Calculations on the bismuth–vacancy complex (Bi_{Ge}–Vac_{Ge}) in alpha-Ge (expt. lattice, Q = 0, spin state S = 1/2, point symmetry ≈ Cs) with PBEsol on HSE06 geometries (remark: probably depends on the cell's size; sensitive to the k-mesh) yield a total net spin on bismuth atoms of 0.01 electrons and a total net spin on germanium atoms of 0.99 electrons.